DFT results

* adsorbed H atom on the (111) surface of Ir precovered with 2.5 CF3C(O)CHC(O)CF3 per nm², 1.61 nm² cell, hfac: hexafluoroacetylacetonate: rev-vdW-DF2 (remark: this method missed its lab check on clean surfaces) energy of formation from H2(g) -0.46 eV